First-principles data

Formula  Symmetry  Functional  Result
rhombohedral MnTi$_{3}$Se$_{6}$  R$\bar{3}$  r²SCAN  local magnetic moment on Mn 4.19 μB; local magnetic moment on Se 0.04 μB
tetragonal ZnPtTaO$_{6}$  P4$_{2}$nm  r²SCAN  local magnetic moment on Pt 0.28 μB
monoclinic K$_{2}$NpPuN$_{4}$  P2/m  r²SCAN  local magnetic moment on Np 1.33 μB; local magnetic moment on Pu 3.57 μB
monoclinic EuUI$_{6}$  C2/c  r2SCAN+rVV10  local magnetic moment on Eu 6.73 μB; local magnetic moment on U 2.26 μB
orthorhombic SrCaRh  Cmce  r²SCAN  local magnetic moment on Rh 0.05 μB
monoclinic La$_{2}$CoAgGa  P2$_{1}$/m  r²SCAN  local magnetic moment on Co 1.35 μB
monoclinic GdYI$_{6}$  C2  r2SCAN+rVV10  local magnetic moment on Gd 7.01 μB
Sc6Sn2Ge  P-62m  r²SCAN  local magnetic moment on Sn -0.06 μB; local magnetic moment on Ge -0.08 μB